Compound  Symmetry  Case  Functional  Remark  Result  expt.
BaPt3  R-3m  -  optPBE-vdW  doubtful: it includes the strain energy of another functional's geometry  formation energy -0.7 eV per atom  -
BaLaSi2Zn2  P-3m1  (11-20)-oriented surface, slab thickness = 4.2 Å  r2SCAN+SOC  -  surface energy γ 1.0 J m⁻²  -
rock salt CNb  Fm-3m  Pb_Nb, 1 of 16 replaced  SG4  -  ΔE_sub 7.9 eV  -
Mo3Ti  Fm-3m  (110)-oriented surface, slab thickness = 8.8 Å  DFT-LDA  -  electron work function 4.9 eV  -
Au4Nb  I4/m  (110)-oriented surface, slab thickness = 13.5 Å  DFT (PBEsol)  -  density of states N(E) averaged over approximately E_F ± 0.2 eV 0.604 states/eV per atom  -
rock salt LaTe  -  -  hybrid DFT (HSE06)  -  bulk elastic modulus 60 GPa  bulk modulus = 60.6 GPa
ZnAl  P4/nmm  -  DFT (r2SCAN)  doubtful  density of states N(E) averaged over approximately E_F ± 0.2 eV 0.320 states/eV per atom; average Fermi velocity 11.16 10⁵ m/s  -
Cd3ClI2Sb  Pm  -  M08-HX  -  calculated largest spacing between adjacent energy levels near the Fermi level 3.358 eV; calculated E_gap (HOMO-LUMO) 3.358 eV  -
PbS2Sn  R3m  N_S (6-fold site), 1 of 14 replaced  hybrid DFT (HSE06)  -  calculated largest spacing between adjacent energy levels near the Fermi level 0.504 eV; calculated E_gap (HOMO-LUMO) 0.000 eV  undoped PbS2Sn (Pnma): optical gap = 1.05 eV
O2Sn  -  In_Sn in a sheet, 1 of 12 replaced  SevenNet-0 (machine-learned potential)  -  ΔE_sub 0.7 eV  -
HfSi4Ti  Pmma  -  PET-OMat-S (machine-learned potential)  -  bulk elastic modulus 127 GPa  -
CoCu2Ti2  I4/mmm  -  WC  -  calculated band gap 0.0 eV  -
FeZrBr6  C2/m  S substituting for Br (site 2 of 2), 1 in 24  optB88-vdW+U  doubtful: the run may have ended in a false, metastable or unconverged electronic or spin state  largest on-site spin moment 3.663 μ_B  -
Sn2Ti  Fddd  -  hybrid DFT (HSE06)  doubtful: it includes the strain energy of another functional's geometry  formation energy -0.3 eV per atom  -
CdHgMg2SSe3  Cm  -  rSCAN  doubtful: it includes the strain energy of another functional's geometry  formation energy -1.0 eV per atom  -
AgSeY2  Cmcm  (001)-oriented surface, slab thickness = 4.1 Å  hybrid DFT (HSE06)  doubtful: it includes the strain energy of another functional's geometry  surface energy γ 1.0 J m⁻²  -
TiVMoCo  P4mm  (110) surface, 6.4 Å film  optB86b-vdW  doubtful: it includes the strain energy of another functional's geometry  surface energy γ 2.7 J m⁻²  -
NiZr3  Cmcm  -  BEEF-vdW  -  density of states N(E) averaged over approximately E_F ± 0.4 eV 1.117 states/eV per atom  -
stannite CoCu2S4Sn  -  Mn_Cu, 1 of 8 replaced  DFT (r2SCAN)  -  unit-cell edge length a 5.392 angstrom; cell length c 10.80 angstrom; mean dopant-site bond length (CN = 4) 2.395 angstrom; change in average atomic volume 1.524 %  -
CaGa11Pd  P-1  neutral V_Ga (10-fold site), 26-atom supercell, referenced to the pure elements  r2SCAN+SOC  doubtful: it includes the strain energy of another functional's geometry  formation enthalpy -0.3 eV  -
N3Ti2Zr  C2/m  -  MACE-MPA-0 (machine-learned potential)  -  bulk elastic modulus 237 GPa  -
Sr3CaS4  P4/mmm  (110) surface, 11.8 Å film  AM05  -  E_vac − E_CBM 1.6 eV  -
W2MoS5Te  P3m1  neutral S vacancy (site 3 of 5), 36-atom cell  rVV10  doubtful  net spin magnetic moment per cell 0.112 μ_B; largest on-site spin moment 0.027 μ_B  -
Bi2Sb4Se3Te6  P3m1  Pb_Bi (next to 6 Te), 1 of 6 replaced  r2SCAN+rVV10  -  calculated largest spacing between adjacent energy levels near the Fermi level 0.278 eV; calculated E_gap (HOMO-LUMO) 0.000 eV  -